Simulation summary

With DFT-PBEsol, we obtain for the band of the Si-O stretch of OH bonded to Si (mixed with the bend of OH bonded to Si; motion of the slab's own bonds; the higher in wavenumber of 2 such; one mode per cell) at the reacting site after the step O-H* + O-MoCl4* → (O)2MoCl3* + HCl (earlier: MoCl5 binds at O-H and loses Cl as HCl) on OH-terminated amorphous SiO2 (4.1 OH nm⁻²) (1.5 nm² supercell) (remark: one small patch, and a learned potential made the glass; another conformer than in r2SCAN+rVV10; the product may have lower forms) a mean internuclear distance r of the bonds taking part in the stretch of 1.604 Å.
Calculations on a Si atom (bonded to 3 C and Cl) of intact adsorbed SiMe3Cl on beta-Si3N4 (10-10) (clean surface) (adsorbed at an areal density of 0.76/nm²) with r²SCAN ΔSCF on r²SCAN+rVV10 geometries (remark: not checked against measurements; at best metastable, as a reacted form is lower) yield a ΔE_B(Si 2p3/2) relative to Si bound to one Cl and 3 C in gaseous (CH3)3SiCl of 0.84 eV, a Si 2p3/2 ΔE_i, initial-state part, relative to Si bonded to 3 C and Cl in gaseous TMCS of 1.84 eV and a screening contribution to the Si 2p3/2 binding-energy shift relative to Si bonded to 3 C and Cl in chlorotrimethylsilane vapour of -1.00 eV.
With LAK on r²SCAN geometries, we obtain for an O atom (bonded to 1 In and 2 Ga; 3.25 Å from the defect) at an O vacancy holding two H (charge +2; as one H on metal and a hydroxyl; the missing O was bonded to 2 Ga and 1 Zn; nearest metals Ga at 1.7 Å, Zn at 2.1 Å, Ga at 2.9 Å, Ga at 3.1 Å and Zn at 3.3 Å) in a-In–Ga–Zn–O with cation ratio In:Ga:Zn = 1:2:1 (remark: such values missed their lab check; a learned potential made the glass; includes a lasting rearrangement of the glass) an oxygen-17 quadrupolar coupling C_Q of 4.47 MHz.
With LAK on r²SCAN geometries, we obtain for an In atom (neighbours O at 2.05, 2.09, 2.13, 2.18, 2.30 and 2.36 Å; nearest metal Ga at 2.99 Å; 2.71 Å from the defect) at an O vacancy with one H 3.1 Å away (charge 0; as a hydroxyl; the missing O was bonded to 1 In and 2 Ga; the metals nearest to the vacant site are Ga at 1.5 Å, Ga at 1.5 Å, Ga at 3.0 Å, In at 3.0 Å and In at 3.4 Å) in amorphous In-Ga oxide (In:Ga = 1:5) (remark: a learned potential made the glass; this form is never the stable one in HSE06) a s-projected atomic spin population (PAW sphere) of 0.001 electrons, a p-orbital spin population in the atom's PAW sphere of 0.000 electrons and a n_d↑ − n_d↓ in the atom's PAW sphere of 0.001 electrons.
Calculations on an O atom (bonded to 1 Ga and 3 Zn; 3.50 Å from the defect) at an O vacancy holding one H (charge +1; as H on metal; the missing O was bonded to 2 Ga and 1 Zn; nearest metals Ga at 1.7 Å, Zn at 2.1 Å, Ga at 2.4 Å, Zn at 3.5 Å and Zn at 3.6 Å) in a-In–Ga–Zn–O with cation ratio In:Ga:Zn = 1:1:2 with DFT-r2SCAN (remark: not checked against measurements; a learned potential made the glass; without the cell's charged background, about 0.2 eV higher per unit of positive charge; with the core hole its sign may differ) yield an O 1s binding energy shift in the initial-state approximation, relative to the O mean in the pristine film of 0.75 eV and an initial-state contribution to the O 1s binding energy shift, referenced to the same atom with no defect present of 0.47 eV.
Calculations on an N atom (bonded to 2 C and Ta, and to Al of the surface; one of 2 alike) of intact adsorbed Ta(NtBu)(NEt2)3 on bare α-Al2O3(0001) (coverage 0.73 per nm²) with HSE06 ΔSCF on r²SCAN+rVV10 geometries (remark: its lab check passed, but had no case like this; partly dissociated, with a bond stretched by over 18%) yield a N 1s core-level binding energy (CLBE, from the surface's pre-adsorption vacuum level, aligned to one measured peak) of 403.17 eV.
Calculations on an O atom (bonded to 5 Zn; 2.59 Å from the defect) at interstitial H (charge -1; as H on metal; nearest metals Zn at 1.6 Å, In at 1.8 Å, Zn at 2.4 Å, Zn at 2.9 Å and Zn at 3.1 Å) in a-In-Zn-O (cation ratio In:Zn = 1:2) with LAK on r²SCAN geometries (remark: such values missed their lab check; a learned potential made the glass; usually not the lowest form at this charge) yield an oxygen-17 quadrupolar coupling C_Q of 3.13 MHz.
Calculations on an O atom (bonded to 3 In and 1 Zn; 3.41 Å from the defect) at an O vacancy (charge +2; the missing O was bonded to 1 In, 1 Ga and 1 Zn; nearest metals Zn at 1.8 Å, Ga at 2.0 Å, In at 2.6 Å, In at 3.3 Å and In at 3.4 Å) in a-In–Ga–Zn–O with cation ratio In:Ga:Zn = 3:1:2 with LAK on r²SCAN geometries (remark: such values missed their lab check; a learned potential made the glass; the structure isn't a minimum in HSE06) yield an oxygen-17 quadrupolar coupling C_Q of 3.86 MHz.
Calculations on an anatase cell of 16 TiO2 units with 1 Mg and 1 W occupying Ti positions (zero-stress geometry, most favorable configuration found, SG Pmm2, directions from the ideal anatase cell, a ≤ b) with DFT (LDA) (remark: the same calculation in r2SCAN+rVV10 missed its lab check) yield a soft-mode frequency along the a axis of 185 cm-1, a polar soft-mode frequency ω_SM along b of 228 cm-1, a soft phonon frequency for polarization along c of 334 cm-1, a soft-mode dielectric strength normalised to the sum over all polar phonons (E ∥ a) of 0.13, a b-axis soft-mode contribution normalized to the b-axis ionic dielectric constant of 0.12 and a relative contribution of the soft mode to the lattice dielectric constant along c of 0.66.
Calculations on C on N's site next to C on N's site in wurtzite AlN in P63mc (charge +4, Cs symmetry) with RPBE at r²SCAN's lattice yield a bond length r(C–C) in the defect center of 1.277 Å.
Calculations on the reaction Si3H8* → SiH3SiH2* + SiH3* on Si-terminated C54-TiSi2(111) precovered with 4.4 CH3CH(CH3)O per nm² (1.36 nm² cell) with rev-vdW-DF2 (remark: this method missed its lab check on clean surfaces' barriers; the layer has a lower arrangement that the search missed; the saddle has no imaginary mode on a rigid slab; the surface itself rearranges; counts from the reactant's rearranged layer; the top may be too high, as its layer is in a higher form than the reactant's; the search may have missed a lower arrangement of the layer) yield a transition-state energy relative to the gas-phase reactant of 2.11 eV.
With DFT-r2SCAN, we obtain for a vacant O site with NH introduced, near the interface of amorphous HfO2 on amorphous In2O3 (a-HfO2 side of interface 1, d = 0.0 Å) (remark: one site in one model; the passivant doesn't stay bonded at the defect; the defect moves or rebonds away from this site; its depth differs with its charge; this method missed its lab check) an O–H separation at charge state +5 of 0.974 Å, a ν̃_harm(O-H), charge state +5 of 3580 cm-1, an anharmonic ν̃(O–H) stretch, charge state +5 of 3379 cm-1, a harmonic O-D bond-stretching wavenumber, charge state q = +5 of 2606 cm-1 and an anharmonic O-D stretch wavenumber at charge state +5 of 2499 cm-1.
With rev-vdW-DF2, we obtain for the band of the Si-B stretch of BH2 bonded to two Si (mixed with the wag of BH2 bonded to two Si; the higher in wavenumber of 2 such; one mode per cell) at the reacting site after the step BH3(g) + H* → BH2* + H2(g) (at a surface Si atom) on Si(001)-2x1 with a chemisorbed H layer (2.4 nm² supercell) (remark: other bonds also changed, which the equation doesn't show; the product may have lower forms) a mean internuclear distance r of the bonds taking part in the stretch of 1.937 Å.
Calculations on the reaction Mg-O + HCl → Mg-Cl + H-O of one molecule with one Mg-O bond in non-crystalline MgSiO3 (typical Mg–O bond of 2.1 Å, with 5 O around the attacked Mg and 1 Si plus 3 Mg on the leaving O, at angles of 89°, 94° and 141° to the bond, after reaction) with r²SCAN+rVV10 (remark: a learned potential made the glass; other bonds change too; the molecule falls apart with no barrier) yield a distance between the attacked Mg and the leaving O of 3.18 Å, a Mg···Cl separation of the attacked centre and the guest molecule's Cl of 2.38 Å, a distance of the transferred hydrogen atom from the molecule's chlorine atom of 3.37 Å and a d(O_leaving–H_transferred) of 0.99 Å.
With PBEsol on HSE06 geometries, we obtain for a defect pair of an O monovacancy and a Sc atom occupying a Hf lattice site in baddeleyite-type HfO2 (charge 0, spin 1/2, on the O site with 3 Hf at a mean 2.08 Å, about C1 symmetry, nucleus: Hf with 6 O at 2.04 to 2.22 Å, 3.43 Å from the atom with the most spin) (remark: hardly checked against measurements for such a metal; the orbital term is left out, and may be large; the isotropic part lacks core polarization) a Hf-177 isotropic HFCC of 88.9 MHz and a ¹⁷⁷Hf anisotropic hyperfine parameter b (A∥ = a + 2b) of 9.90 MHz.
With DD-r²SCAN, we obtain for a defect pair of a Mg atom occupying an In lattice site and a Hf atom occupying an In lattice site in bixbyite In2O3 in Ia-3, no. 206 (lowest-energy configuration for each charge state) (remark: not checked against measurements) an algebraically smallest eigenvalue of P_ij, the elastic dipole tensor, in the 0 charge state (positive if the crystal expands) of -7.0 eV, a P_2 (q = 0), elastic dipole tensor eigenvalue with P_1 ≤ P_2 ≤ P_3 (positive for expansion) of -6.4 eV and a highest principal component of the elastic dipole tensor, P_max (charge state 0, positive for expansion of the host) of -5.8 eV.
Calculations on atomic F adsorbed on Al/Cu-terminated η2-CuAl(001) (axes b < c < a) with RPBE//rev-vdW-DF2 (remark: the same calculation in rev-vdW-DF2 missed its lab check on binding energies) yield a ΔG of adsorption at 200 °C and a pressure of 10 Pa, harmonic adsorbate model of -4.41 eV, a ΔG of adsorption at 300 °C and a pressure of 10 Pa, harmonic adsorbate model of -4.21 eV and a ΔG of adsorption at 400 °C and a pressure of 10 Pa, harmonic adsorbate model of -4.01 eV.
With DFT-r2SCAN, we obtain for Mg on Si's site next to Ti on Si's site in 4H-SiC in P63mc (on the quasi-cubic site of Si and the quasi-cubic site of Si, net spin 2 μB at charge 0 and 1 μB at charge -1) (remark: the spin is unsure; such values missed their lab check) a Franck–Condon energy E_FC in final charge state 0, from the ground-state geometry of initial charge state -1 of 0.21 eV, a Huang–Rhys factor on the q = 0 potential energy surface, starting from the q = -1 structure of 3.0, an effective phonon frequency ħΩ for charge state 0 in the 0/-1 configuration coordinate diagram of 55 meV, a Franck–Condon energy E_FC in final charge state -1, from the ground-state geometry of initial charge state 0 of 0.24 eV, a Huang–Rhys factor on the q = -1 potential energy surface, starting from the q = 0 structure of 3.2 and an effective phonon frequency ħΩ for charge state -1 in the 0/-1 configuration coordinate diagram of 62 meV.
Calculations on polar orthorhombic Hf0.5Zr0.5O2 (Pca2₁) with N on 3.12% of anion sites, charge-compensated by vacancies on 1.56% of O sites ((001) layer under equibiaxial strain of -2%, one Hf16Zr16O61N2 special quasi-random cell, domain-wall-free switching with interchange of spacer and polar sublayers) with r²SCAN+rVV10 yield an average anion displacement during polarization switching, measured against the cations of 0.577 Å and a path-averaged effective charge of an anion of -2.07 e.
With DD-RSH-CAM, we obtain for an Ag interstitial in rutile GeO2 in P4_2/mnm, no. 136 a r_min(Ag–O), charge state q = +3 of 1.85 Å, a r_min(Ag–O), charge state q = +2 of 1.95 Å and a r_min(Ag–O), charge state q = +1 of 2.10 Å.
With PBEsol on HSE06 geometries, we obtain for a defect pair of a W atom occupying a Hf lattice site and a La atom occupying a Hf lattice site in ordered Hf0.5Zr0.5O2 in Pc, no. 7 (polar orthorhombic phase, Hf and Zr in alternate (001) planes, charge -1, spin 1, about C1 symmetry, nucleus: Zr with 7 O at 2.01 to 2.34 Å, 3.44 Å from the atom with the most spin) (remark: hardly checked against measurements for such a metal; the isotropic part lacks core polarization) an axial hyperfine parameter b of ⁹¹Zr (defined by A∥ = a + 2b) of -0.47 MHz.
Calculations on gaseous SiF4(NH3) (name: amminetetrafluorosilicon) with G0W0@ωB97X-D3(BJ)//ωB97X-D3(BJ) yield an ionization energy of occupied level 7, counted from the highest, degenerate levels grouped of 17.9 eV and an ionization energy of occupied level 8, counted from the highest, degenerate levels grouped of 19.2 eV.
Calculations on dissolved Ge in Ru2Al3 intermetallic in I4/mmm, no. 139 (Δμ_i ≤ 0 and vacancy E_f ≥ 0 as the only bounds on the rich limits, no limits from other compounds) with PBEsol on r²SCAN geometries (remark: the same calculation in r2SCAN missed its lab check; this route is in doubt) yield a Q (V_Ru mechanism, equilibrium, Ru-rich, from the most stable site) of 7.94 eV, a Ru-rich equilibrium activation enthalpy of diffusion via V_Al, with its most stable site as the zero of energy of 2.80 eV, an Al-rich equilibrium activation enthalpy of diffusion via V_Ru, with its most stable site as the zero of energy of 3.47 eV and a Q (V_Al mechanism, equilibrium, Al-rich, from the most stable site) of 3.92 eV.
With binary-encounter-Bethe (BEB) theory on G0W0 levels//ωB97X-D3(BJ), we obtain for gaseous XeF2 (name: xenon difluoride) (remark: not checked against measurements) a peak position of the electron-impact ionization cross section of 94 eV.